Relaxed structures from a DFT study of a neutral N atom on Si's site in H-covered Si(001)-2×1, strained by −3.0% in its plane

They can include metastable forms, forms that only their symmetry keeps from distorting, and reference structures, such as a clean host or a free molecule. Many lattices were held, and may come from another functional. Learned potentials proposed many of the starting structures, and made any amorphous part.

A slab (48 H, 1 N and 223 Si atoms, net moment 1 μB), relaxed in r2SCAN+rVV10 with the first 64 atoms held:
272
Lattice="14.9135 0 0 0 14.9135 0 0 0 32.5" pbc="T T F"
H 1.111 1.864 6
H 2.618 1.864 6
H 4.839 1.864 6
H 6.346 1.864 6
H 8.568 1.864 6
H 10.074 1.864 6
H 12.296 1.864 6
H 13.803 1.864 6
H 1.111 5.593 6
H 2.618 5.593 6
H 4.839 5.593 6
H 6.346 5.593 6
H 8.568 5.593 6
H 10.074 5.593 6
H 12.296 5.593 6
H 13.803 5.593 6
H 1.111 9.321 6
H 2.618 9.321 6
H 4.839 9.321 6
H 6.346 9.321 6
H 8.568 9.321 6
H 10.074 9.321 6
H 12.296 9.321 6
H 13.803 9.321 6
H 1.111 13.049 6
H 2.618 13.049 6
H 4.839 13.049 6
H 6.346 13.049 6
H 8.568 13.049 6
H 10.074 13.049 6
H 12.296 13.049 6
H 13.803 13.049 6
Si 0 1.864 6.993
Si 3.728 1.864 6.993
Si 7.457 1.864 6.993
Si 11.185 1.864 6.993
Si 0 5.593 6.993
Si 3.728 5.593 6.993
Si 7.457 5.593 6.993
Si 11.185 5.593 6.993
Si 0 9.321 6.993
Si 3.728 9.321 6.993
Si 7.457 9.321 6.993
Si 11.185 9.321 6.993
Si 0 13.049 6.993
Si 3.728 13.049 6.993
Si 7.457 13.049 6.993
Si 11.185 13.049 6.993
Si 0 0 8.38
Si 3.728 0 8.38
Si 7.457 0 8.38
Si 11.185 0 8.38
Si 0 3.728 8.38
Si 3.728 3.728 8.38
Si 7.457 3.728 8.38
Si 11.185 3.728 8.38
Si 0 7.457 8.38
Si 3.728 7.457 8.38
Si 7.457 7.457 8.38
Si 11.185 7.457 8.38
Si 0 11.185 8.38
Si 3.728 11.185 8.38
Si 7.457 11.185 8.38
Si 11.185 11.185 8.38
Si 1.863 0.001 9.761
Si 5.592 0.003 9.769
Si 9.324 0 9.761
Si 13.048 0.007 9.777
Si 1.864 3.728 9.76
Si 5.592 3.729 9.767
Si 9.321 3.728 9.76
Si 13.049 3.728 9.769
Si 1.864 7.455 9.761
Si 5.592 7.455 9.768
Si 9.322 7.455 9.761
Si 13.048 7.455 9.771
Si 1.864 11.184 9.762
Si 5.592 11.185 9.769
Si 9.322 11.184 9.762
Si 13.049 11.184 9.772
Si 1.861 1.866 11.144
Si 9.324 1.865 11.143
Si 1.863 5.591 11.145
Si 9.322 5.591 11.144
Si 1.863 9.319 11.144
Si 9.323 9.319 11.144
Si 1.86 13.049 11.143
Si 9.326 13.049 11.144
Si 5.592 1.868 11.159
Si 13.049 1.876 11.173
Si 5.591 5.591 11.157
Si 13.048 5.589 11.16
Si 5.592 9.319 11.156
Si 13.049 9.318 11.162
Si 5.591 13.051 11.155
Si 13.048 13.05 11.16
Si 3.716 1.867 12.535
Si 7.468 1.867 12.534
Si 0.007 5.588 12.54
Si 3.719 5.591 12.536
Si 7.464 5.591 12.535
Si 11.177 5.587 12.541
Si 0.008 9.315 12.542
Si 3.72 9.318 12.535
Si 7.464 9.318 12.534
Si 11.176 9.316 12.543
Si 0.005 13.048 12.541
Si 11.179 13.047 12.544
Si 3.717 13.054 12.532
Si 7.466 13.054 12.531
Si 0.013 1.878 12.551
Si 11.171 1.877 12.551
Si 0.008 0.004 13.923
Si 3.711 0.004 13.92
Si 7.467 0.004 13.92
Si 11.172 0.004 13.924
Si 3.71 3.729 13.925
Si 7.473 3.729 13.925
Si 0.01 7.447 13.928
Si 11.169 7.447 13.929
Si 3.715 7.454 13.923
Si 7.465 7.454 13.922
Si 0.008 11.179 13.928
Si 3.71 11.188 13.912
Si 7.472 11.188 13.911
Si 11.172 11.178 13.931
Si 0.027 3.741 13.952
Si 11.156 3.74 13.952
Si 1.86 0.011 15.33
Si 5.589 0.009 15.279
Si 9.319 0.01 15.33
Si 5.592 3.722 15.275
Si 13.048 3.72 15.296
Si 1.866 7.447 15.337
Si 9.314 7.447 15.337
Si 13.046 7.439 15.29
Si 5.59 7.455 15.286
Si 1.865 11.183 15.332
Si 5.591 11.199 15.261
Si 9.314 11.183 15.334
Si 13.048 11.162 15.299
Si 13.046 14.908 15.288
Si 1.885 3.756 15.374
Si 9.297 3.755 15.375
Si 5.59 9.34 16.633
Si 5.59 13.057 16.647
Si 1.862 1.869 16.739
Si 5.59 1.868 16.664
Si 9.318 1.868 16.739
Si 13.046 1.854 16.675
Si 5.59 5.579 16.654
Si 13.046 5.579 16.674
Si 1.862 9.31 16.722
Si 9.319 9.31 16.723
Si 13.047 9.29 16.68
Si 13.047 13.038 16.658
Si 1.858 13.055 16.714
Si 9.322 13.055 16.716
Si 1.909 5.626 16.793
Si 9.27 5.625 16.793
Si 11.215 1.844 18.096
Si 14.877 1.845 18.097
Si 3.762 1.886 18.087
Si 7.418 1.885 18.087
Si 11.206 5.567 18.088
Si 14.886 5.568 18.089
Si 3.768 9.321 18.059
Si 7.411 9.319 18.06
Si 11.204 9.287 18.088
Si 14.891 9.286 18.088
Si 11.216 13.031 18.073
Si 14.879 13.031 18.073
Si 3.755 13.073 18.059
Si 7.424 13.073 18.059
Si 3.838 5.653 18.162
Si 7.342 5.652 18.162
Si 3.768 11.198 19.417
Si 7.41 11.197 19.418
Si 3.773 0.012 19.459
Si 7.407 0.012 19.46
Si 3.785 3.742 19.49
Si 7.391 3.742 19.491
Si 11.222 3.706 19.486
Si 14.869 3.707 19.485
Si 0.024 7.418 19.478
Si 11.156 7.417 19.477
Si 11.231 11.163 19.454
Si 14.863 11.163 19.454
Si 11.234 14.882 19.474
Si 14.86 14.882 19.475
Si 4.056 7.553 19.554
Si 7.123 7.552 19.555
N 5.589 7.827 20.496
Si 2.013 7.4 20.747
Si 9.167 7.402 20.747
Si 1.868 11.153 20.731
Si 9.311 11.156 20.73
Si 1.87 3.701 20.782
Si 9.307 3.702 20.782
Si 1.864 14.887 20.759
Si 9.317 14.889 20.759
Si 13.045 7.421 20.93
Si 5.588 11.118 20.871
Si 13.047 11.15 20.932
Si 5.589 14.903 20.927
Si 5.588 3.742 20.98
Si 13.046 3.692 20.955
Si 13.047 14.851 20.959
Si 5.589 8.999 21.909
Si 1.86 1.826 22.13
Si 9.315 1.827 22.13
Si 1.9 5.555 22.147
Si 9.275 5.557 22.147
Si 1.843 9.267 22.06
Si 9.337 9.27 22.057
Si 1.868 13.009 22.096
Si 9.313 13.011 22.096
Si 13.045 9.286 22.349
Si 5.59 12.997 22.292
Si 5.586 1.847 22.386
Si 13.044 1.809 22.357
Si 13.044 5.565 22.363
Si 13.047 12.979 22.39
Si 5.585 5.475 22.547
Si 3.72 9.139 23.4
Si 7.46 9.141 23.397
Si 0.083 1.799 23.636
Si 11.092 1.802 23.635
Si 0.097 5.552 23.629
Si 11.077 5.554 23.628
Si 0.105 9.263 23.598
Si 11.073 9.266 23.599
Si 0.124 12.969 23.639
Si 3.661 12.988 23.578
Si 7.52 12.99 23.577
Si 11.056 12.971 23.638
Si 3.621 1.803 23.654
Si 7.553 1.804 23.654
Si 3.613 5.488 23.73
Si 7.559 5.491 23.726
Si 3.224 11.022 24.717
Si 7.955 11.024 24.714
Si 0.814 11.088 24.842
Si 10.364 11.091 24.842
Si 0.612 3.669 24.904
Si 10.559 3.672 24.904
Si 0.684 7.42 24.881
Si 3.072 7.433 24.858
Si 8.106 7.435 24.856
Si 10.494 7.422 24.881
Si 0.679 14.843 24.894
Si 3.071 14.821 24.887
Si 8.108 14.823 24.887
Si 10.5 14.845 24.893
Si 2.996 3.622 24.967
Si 8.175 3.626 24.964
H 3.832 10.974 26.079
H 7.348 10.974 26.077
H 3.67 7.565 26.218
H 7.508 7.569 26.216
H 3.563 3.603 26.347
H 7.609 3.607 26.344
H 11.185 3.69 26.258
H 14.899 3.687 26.258
H 0.111 7.452 26.258
H 11.066 7.454 26.258
H 0.326 11.07 26.253
H 10.852 11.074 26.253
H 0.107 14.843 26.271
H 3.658 14.818 26.259
H 7.522 14.818 26.259
H 11.074 14.844 26.27

A slab (48 H, 1 N and 223 Si atoms, net moment 1 μB), relaxed in r2SCAN+rVV10 with the first 64 atoms held:
272
Lattice="14.9135 0 0 0 14.9135 0 0 0 32.5" pbc="T T F"
H 1.111 1.864 6
H 2.618 1.864 6
H 4.839 1.864 6
H 6.346 1.864 6
H 8.568 1.864 6
H 10.074 1.864 6
H 12.296 1.864 6
H 13.803 1.864 6
H 1.111 5.593 6
H 2.618 5.593 6
H 4.839 5.593 6
H 6.346 5.593 6
H 8.568 5.593 6
H 10.074 5.593 6
H 12.296 5.593 6
H 13.803 5.593 6
H 1.111 9.321 6
H 2.618 9.321 6
H 4.839 9.321 6
H 6.346 9.321 6
H 8.568 9.321 6
H 10.074 9.321 6
H 12.296 9.321 6
H 13.803 9.321 6
H 1.111 13.049 6
H 2.618 13.049 6
H 4.839 13.049 6
H 6.346 13.049 6
H 8.568 13.049 6
H 10.074 13.049 6
H 12.296 13.049 6
H 13.803 13.049 6
Si 0 1.864 6.993
Si 3.728 1.864 6.993
Si 7.457 1.864 6.993
Si 11.185 1.864 6.993
Si 0 5.593 6.993
Si 3.728 5.593 6.993
Si 7.457 5.593 6.993
Si 11.185 5.593 6.993
Si 0 9.321 6.993
Si 3.728 9.321 6.993
Si 7.457 9.321 6.993
Si 11.185 9.321 6.993
Si 0 13.049 6.993
Si 3.728 13.049 6.993
Si 7.457 13.049 6.993
Si 11.185 13.049 6.993
Si 0 0 8.38
Si 3.728 0 8.38
Si 7.457 0 8.38
Si 11.185 0 8.38
Si 0 3.728 8.38
Si 3.728 3.728 8.38
Si 7.457 3.728 8.38
Si 11.185 3.728 8.38
Si 0 7.457 8.38
Si 3.728 7.457 8.38
Si 7.457 7.457 8.38
Si 11.185 7.457 8.38
Si 0 11.185 8.38
Si 3.728 11.185 8.38
Si 7.457 11.185 8.38
Si 11.185 11.185 8.38
Si 1.868 0.01 9.767
Si 5.591 0.002 9.766
Si 9.323 0.002 9.76
Si 13.046 0.007 9.772
Si 1.866 3.729 9.763
Si 5.593 3.73 9.767
Si 9.321 3.729 9.759
Si 13.047 3.729 9.769
Si 1.866 7.456 9.763
Si 5.592 7.455 9.766
Si 9.321 7.455 9.76
Si 13.047 7.456 9.769
Si 1.867 11.176 9.768
Si 5.591 11.183 9.767
Si 9.322 11.183 9.76
Si 13.046 11.178 9.772
Si 9.322 1.867 11.142
Si 1.869 5.593 11.147
Si 9.319 5.592 11.143
Si 9.323 9.318 11.143
Si 1.862 13.049 11.137
Si 5.59 13.05 11.149
Si 9.321 13.049 11.137
Si 13.047 13.05 11.15
Si 1.877 1.877 11.161
Si 5.59 1.867 11.154
Si 13.037 1.874 11.168
Si 5.595 5.593 11.156
Si 13.044 5.592 11.158
Si 1.877 9.308 11.161
Si 5.59 9.318 11.155
Si 13.037 9.31 11.168
Si 0.005 1.869 12.534
Si 7.462 1.862 12.527
Si 0.006 5.592 12.53
Si 3.728 5.593 12.542
Si 7.464 5.592 12.537
Si 11.172 5.591 12.54
Si 0.005 9.315 12.534
Si 7.462 9.32 12.528
Si 0.004 13.05 12.528
Si 3.718 13.05 12.526
Si 7.462 13.049 12.523
Si 11.176 13.049 12.528
Si 3.741 1.891 12.563
Si 11.16 1.886 12.557
Si 3.741 9.295 12.563
Si 11.16 9.298 12.558
Si 0.007 0.001 13.913
Si 3.713 0.002 13.911
Si 11.168 0.001 13.913
Si 0.01 3.734 13.92
Si 7.468 3.722 13.916
Si 0.008 7.45 13.92
Si 7.467 7.462 13.918
Si 0.007 11.184 13.911
Si 3.715 11.184 13.911
Si 7.467 11.186 13.907
Si 11.169 11.183 13.913
Si 7.466 14.911 13.909
Si 3.758 3.765 13.969
Si 11.14 3.756 13.96
Si 3.756 7.422 13.969
Si 11.139 7.426 13.96
Si 1.86 0.002 15.318
Si 5.589 -0.001 15.268
Si 13.043 0.001 15.275
Si 1.87 3.733 15.323
Si 13.041 3.733 15.281
Si 13.04 7.449 15.282
Si 1.868 7.452 15.324
Si 1.86 11.184 15.316
Si 5.592 11.185 15.268
Si 9.315 11.184 15.316
Si 13.045 11.182 15.274
Si 9.315 14.912 15.318
Si 5.653 3.786 15.354
Si 9.268 3.775 15.384
Si 5.652 7.397 15.354
Si 9.267 7.405 15.386
Si 5.591 1.866 16.638
Si 5.593 9.318 16.638
Si 5.587 13.049 16.643
Si 13.043 13.048 16.647
Si 1.86 1.867 16.711
Si 9.313 1.867 16.704
Si 13.042 1.865 16.652
Si 1.909 5.592 16.714
Si 12.988 5.591 16.66
Si 1.861 9.32 16.711
Si 9.314 9.315 16.703
Si 13.042 9.318 16.652
Si 1.857 13.048 16.707
Si 9.314 13.047 16.709
Si 5.869 5.592 16.848
Si 9.052 5.589 16.873
Si 7.418 1.973 18.048
Si 7.42 9.21 18.049
Si 3.76 1.87 18.058
Si 11.208 1.869 18.066
Si 14.877 1.866 18.065
Si 3.857 5.592 18.065
N 7.425 5.592 18.06
Si 11.103 5.588 18.066
Si 14.874 5.593 18.056
Si 3.76 9.314 18.057
Si 11.208 9.311 18.065
Si 14.877 9.32 18.064
Si 3.753 13.048 18.057
Si 7.416 13.048 18.057
Si 11.211 13.047 18.062
Si 14.876 13.049 18.061
Si 7.411 4.007 19.251
Si 7.41 7.176 19.251
Si 3.769 0.003 19.437
Si 11.228 0 19.445
Si 14.862 -0.001 19.446
Si 7.405 0.053 19.425
Si 3.769 3.735 19.445
Si 14.863 3.735 19.444
Si 3.767 7.45 19.445
Si 14.861 7.451 19.444
Si 7.404 11.13 19.425
Si 3.771 11.181 19.438
Si 11.229 11.18 19.445
Si 14.863 11.186 19.446
Si 11.226 3.734 19.454
Si 11.225 7.445 19.452
Si 1.861 0.002 20.737
Si 9.307 0.002 20.725
Si 1.858 3.736 20.739
Si 9.263 3.788 20.659
Si 9.263 7.392 20.658
Si 1.857 7.45 20.74
Si 1.862 11.184 20.737
Si 9.308 11.178 20.723
Si 5.644 3.79 20.826
Si 5.642 7.395 20.826
Si 5.593 0.008 20.897
Si 13.05 3.734 20.92
Si 13.048 7.448 20.919
Si 5.595 11.175 20.899
Si 13.048 11.185 20.919
Si 13.046 14.911 20.92
Si 9.268 1.903 22.023
Si 9.266 9.278 22.021
Si 1.853 1.87 22.086
Si 1.859 5.593 22.102
Si 9.327 5.59 22.091
Si 1.853 9.317 22.087
Si 1.868 13.049 22.09
Si 9.312 13.046 22.08
Si 5.614 1.906 22.259
Si 13.046 1.867 22.327
Si 5.584 5.593 22.314
Si 13.051 5.591 22.345
Si 5.613 9.278 22.262
Si 13.045 9.316 22.326
Si 5.598 13.049 22.306
Si 13.055 13.048 22.34
Si 11.053 1.889 23.537
Si 11.051 9.295 23.535
Si 0.09 1.866 23.608
Si 3.654 1.887 23.554
Si 7.535 1.876 23.572
Si 0.095 5.593 23.619
Si 3.636 5.592 23.601
Si 7.543 5.592 23.586
Si 11.089 5.591 23.609
Si 0.089 9.321 23.608
Si 3.653 9.297 23.556
Si 7.536 9.307 23.574
Si 0.107 13.05 23.613
Si 3.65 13.048 23.586
Si 7.542 13.048 23.589
Si 11.085 13.047 23.593
Si 3.097 0.017 24.829
Si 8.108 0.011 24.833
Si 10.496 0.022 24.815
Si 3.096 11.167 24.831
Si 8.109 11.173 24.834
Si 10.497 11.16 24.816
Si 0.701 0.007 24.861
Si 0.679 3.725 24.873
Si 3.071 3.722 24.856
Si 8.111 3.729 24.851
Si 10.502 3.721 24.852
Si 0.677 7.461 24.873
Si 3.069 7.462 24.857
Si 8.112 7.454 24.852
Si 10.503 7.462 24.852
Si 0.7 11.18 24.863
H 0.147 0.008 26.246
H 3.685 0.032 26.201
H 7.535 0.028 26.21
H 11.086 0.071 26.185
H 3.662 3.707 26.226
H 7.526 3.722 26.223
H 11.089 3.688 26.223
H 3.659 7.477 26.227
H 7.528 7.461 26.224
H 11.092 7.497 26.221
H 11.088 11.109 26.185
H 0.144 11.179 26.248
H 3.684 11.153 26.202
H 7.536 11.154 26.212
H 0.111 3.72 26.252
H 0.108 7.466 26.252

A slab (48 H, 1 N and 223 Si atoms, net moment 1 μB), relaxed in r2SCAN+rVV10 with the first 64 atoms held:
272
Lattice="14.9135 0 0 0 14.9135 0 0 0 32.5" pbc="T T F"
H 1.111 1.864 6
H 2.618 1.864 6
H 4.839 1.864 6
H 6.346 1.864 6
H 8.568 1.864 6
H 10.074 1.864 6
H 12.296 1.864 6
H 13.803 1.864 6
H 1.111 5.593 6
H 2.618 5.593 6
H 4.839 5.593 6
H 6.346 5.593 6
H 8.568 5.593 6
H 10.074 5.593 6
H 12.296 5.593 6
H 13.803 5.593 6
H 1.111 9.321 6
H 2.618 9.321 6
H 4.839 9.321 6
H 6.346 9.321 6
H 8.568 9.321 6
H 10.074 9.321 6
H 12.296 9.321 6
H 13.803 9.321 6
H 1.111 13.049 6
H 2.618 13.049 6
H 4.839 13.049 6
H 6.346 13.049 6
H 8.568 13.049 6
H 10.074 13.049 6
H 12.296 13.049 6
H 13.803 13.049 6
Si 0 1.864 6.993
Si 3.728 1.864 6.993
Si 7.457 1.864 6.993
Si 11.185 1.864 6.993
Si 0 5.593 6.993
Si 3.728 5.593 6.993
Si 7.457 5.593 6.993
Si 11.185 5.593 6.993
Si 0 9.321 6.993
Si 3.728 9.321 6.993
Si 7.457 9.321 6.993
Si 11.185 9.321 6.993
Si 0 13.049 6.993
Si 3.728 13.049 6.993
Si 7.457 13.049 6.993
Si 11.185 13.049 6.993
Si 0 0 8.38
Si 3.728 0 8.38
Si 7.457 0 8.38
Si 11.185 0 8.38
Si 0 3.728 8.38
Si 3.728 3.728 8.38
Si 7.457 3.728 8.38
Si 11.185 3.728 8.38
Si 0 7.457 8.38
Si 3.728 7.457 8.38
Si 7.457 7.457 8.38
Si 11.185 7.457 8.38
Si 0 11.185 8.38
Si 3.728 11.185 8.38
Si 7.457 11.185 8.38
Si 11.185 11.185 8.38
Si 1.866 0.006 9.765
Si 13.048 0.004 9.771
Si 1.866 3.734 9.765
Si 5.592 3.731 9.767
Si 9.321 3.73 9.759
Si 13.048 3.733 9.77
Si 1.866 7.459 9.763
Si 5.592 7.457 9.767
Si 9.321 7.457 9.76
Si 13.048 7.46 9.769
Si 1.868 11.173 9.77
Si 5.591 11.183 9.767
Si 9.323 11.183 9.76
Si 13.045 11.174 9.776
Si 5.59 14.911 9.764
Si 9.323 14.912 9.758
Si 5.586 1.863 11.147
Si 9.324 1.863 11.136
Si 1.868 5.6 11.15
Si 9.319 5.594 11.142
Si 9.325 9.319 11.144
Si 1.861 13.048 11.138
Si 9.321 13.048 11.139
Si 1.867 1.874 11.152
Si 13.047 1.872 11.161
Si 5.594 5.595 11.156
Si 13.045 5.6 11.16
Si 1.881 9.307 11.169
Si 5.59 9.319 11.156
Si 13.034 9.309 11.178
Si 5.59 13.048 11.152
Si 13.048 13.047 11.152
Si 0.006 1.881 12.542
Si 3.729 1.876 12.545
Si 7.461 1.854 12.514
Si 11.171 1.871 12.539
Si 0.006 5.604 12.535
Si 3.728 5.601 12.543
Si 7.464 5.593 12.535
Si 11.171 5.599 12.541
Si 0.007 9.323 12.539
Si 7.464 9.326 12.526
Si 3.717 13.045 12.528
Si 7.463 13.047 12.527
Si 11.178 13.042 12.53
Si 0.005 13.056 12.531
Si 3.747 9.289 12.576
Si 11.155 9.291 12.572
Si 0.008 0.01 13.915
Si 3.71 -0.001 13.909
Si 3.73 3.748 13.935
Si 7.466 3.711 13.897
Si 11.166 3.741 13.925
Si 0.011 3.751 13.93
Si 0.01 7.462 13.928
Si 7.469 7.467 13.912
Si 0.009 11.193 13.917
Si 3.716 11.183 13.919
Si 7.467 11.186 13.914
Si 11.166 11.182 13.922
Si 7.466 14.911 13.908
Si 11.173 14.91 13.91
Si 3.772 7.419 13.992
Si 11.123 7.422 13.984
Si 1.861 0.017 15.321
Si 13.045 0.017 15.276
Si 5.617 3.744 15.293
Si 9.3 3.73 15.323
Si 1.872 3.756 15.331
Si 13.039 3.755 15.286
Si 1.873 7.472 15.332
Si 13.037 7.47 15.287
Si 1.862 11.199 15.325
Si 5.593 11.178 15.278
Si 9.313 11.175 15.329
Si 13.045 11.198 15.28
Si 5.586 14.901 15.265
Si 9.321 14.899 15.312
Si 5.679 7.388 15.378
Si 9.241 7.395 15.413
Si 5.589 1.856 16.629
Si 1.863 1.885 16.712
Si 9.318 1.854 16.692
Si 13.044 1.885 16.651
Si 1.931 5.621 16.727
Si 12.973 5.619 16.669
Si 1.864 9.34 16.724
Si 5.599 9.318 16.662
Si 9.309 9.315 16.732
Si 13.044 9.339 16.661
Si 5.587 13.047 16.651
Si 9.315 13.045 16.717
Si 1.859 13.067 16.714
Si 13.044 13.067 16.652
Si 5.906 5.506 16.799
Si 9.021 5.499 16.828
N 7.452 5.239 17.726
Si 7.421 1.935 18.037
Si 3.763 1.894 18.056
Si 11.207 1.894 18.06
Si 14.879 1.893 18.065
Si 3.903 5.625 18.07
Si 11.067 5.613 18.068
Si 14.877 5.629 18.057
Si 3.763 9.345 18.075
Si 7.419 9.329 18.087
Si 11.211 9.344 18.079
Si 14.878 9.347 18.076
Si 3.755 13.073 18.066
Si 7.417 13.086 18.066
Si 11.212 13.071 18.068
Si 14.876 13.072 18.067
Si 7.43 4.021 19.102
Si 3.77 0.032 19.443
Si 11.226 0.032 19.444
Si 14.863 0.027 19.446
Si 7.402 0.064 19.435
Si 3.768 3.768 19.437
Si 11.233 3.763 19.448
Si 14.864 3.769 19.438
Si 3.79 7.488 19.467
Si 11.207 7.48 19.46
Si 14.862 7.485 19.46
Si 3.774 11.215 19.457
Si 7.408 11.217 19.467
Si 11.232 11.215 19.463
Si 14.864 11.214 19.461
Si 7.39 7.543 19.558
Si 9.244 3.88 20.602
Si 1.86 0.033 20.741
Si 9.308 0.061 20.728
Si 1.859 3.777 20.734
Si 1.866 7.49 20.749
Si 5.673 3.885 20.763
Si 9.321 7.531 20.784
Si 1.864 11.219 20.753
Si 9.321 11.244 20.758
Si 13.044 0.039 20.915
Si 5.591 0.062 20.906
Si 13.053 3.777 20.915
Si 13.037 7.489 20.926
Si 5.589 11.241 20.933
Si 13.05 11.226 20.939
Si 5.571 7.55 20.977
Si 9.245 1.994 21.98
Si 1.846 1.911 22.076
Si 1.86 5.63 22.106
Si 9.317 5.646 22.093
Si 1.87 9.357 22.111
Si 9.321 9.4 22.138
Si 1.865 13.087 22.104
Si 9.318 13.12 22.102
Si 5.625 1.998 22.217
Si 13.043 1.913 22.318
Si 5.589 5.648 22.321
Si 13.048 5.632 22.347
Si 13.045 9.358 22.349
Si 5.592 13.115 22.335
Si 13.051 13.102 22.346
Si 5.582 9.41 22.389
Si 7.531 1.947 23.549
Si 3.661 1.954 23.521
Si 11.033 1.967 23.496
Si 0.086 1.913 23.601
Si 0.094 5.636 23.621
Si 3.638 5.636 23.605
Si 11.085 5.643 23.608
Si 7.543 5.652 23.598
Si 0.095 9.363 23.618
Si 3.623 9.386 23.647
Si 7.549 9.392 23.646
Si 11.098 9.391 23.644
Si 0.099 13.105 23.62
Si 3.639 13.098 23.61
Si 7.546 13.106 23.611
Si 11.089 13.122 23.614
Si 3.109 0.092 24.817
Si 8.103 0.089 24.823
Si 10.489 0.115 24.799
Si 0.711 0.064 24.861
Si 0.675 3.766 24.871
Si 3.067 3.765 24.852
Si 8.111 3.782 24.852
Si 10.5 3.775 24.85
Si 0.674 7.5 24.884
Si 3.067 7.498 24.881
Si 8.119 7.506 24.878
Si 10.512 7.508 24.876
Si 0.652 11.236 24.883
Si 3.042 11.254 24.9
Si 8.133 11.26 24.9
Si 10.526 11.266 24.897
H 0.164 0.073 26.249
H 3.698 0.122 26.188
H 7.532 0.133 26.2
H 11.086 0.205 26.164
H 3.661 3.729 26.219
H 11.099 3.71 26.215
H 7.521 3.755 26.222
H 0.107 3.754 26.25
H 0.097 7.496 26.259
H 3.645 7.479 26.256
H 7.545 7.482 26.254
H 11.087 7.478 26.252
H 0.06 11.233 26.252
H 3.621 11.259 26.275
H 7.552 11.277 26.274
H 11.106 11.286 26.272
